First-principles data

Compound; Case; Method; Remark; Atoms-in-molecules (AIM) charge on Mo in the ground state [e]; q_Bader(Mo) with the core hole (hole charge included) [e]
bare Mo(110); "surface Mo atom (bonded to 10 Mo, and to 2 Cl and Mo of the adsorbate; 0.3 Å above the adsorbate-free surface's top heavy atom; one of 2 alike) beside reacted MoCl5 (split into ClMo (on Mo) and 4 × Cl (on Mo)), coverage 0.89 per nm²"; r²SCAN on r²SCAN+rVV10 geometries; other products may be lower; 0.35; -0.08